Calculated properties

NaNbS6 (space group Cc)
functional: HSE06
calculated band gap: 2.50 eV

orthorhombic lithium calcium silicate (Li2CaSiO4) (space group Pmc21)
functional: HSE06
calculated band gap: 7.02 eV

orthorhombic La2LuAl (space group Cmcm)
functional: r²SCAN
calculated band gap: 0.00 eV

tetragonal Zn5Sb2Br4 (space group I-4)
functional: HSE06
calculated band gap: 2.67 eV

ThRuC (space group P42/mmc)
functional: PBE
calculated band gap: 0.00 eV

alpha-lithium aluminate
functional: HSE06
calculated band gap: 8.43 eV

LiCuTe (space group P4/nmm)
functional: HSE06
calculated band gap: 2.03 eV

tetragonal MgSb2O4 (space group P42/mbc), start: r²SCAN
functional: GW (G₀W₀@r2SCAN)
calculated band gap: 4.15 eV